First-principles data

Compound	System	Functional	N effective coordination number	Average bond length of N [Å]
Al0.67Sc0.33N with 8.33% cation-site Lu doping in the layered-hexagonal (h-BN-type) phase, layers held planar	stress-free, one quasi-random Al28Sc16Lu4N48 cell	r2SCAN+rVV10	4.5	2.037
wurtzite Al0.67Sc0.33N with 8.33% La on the cation sublattice	(0001) film at -3% biaxial strain, one quasi-random Al28Sc16La4N48 cell	r2SCAN+rVV10	3.6	1.948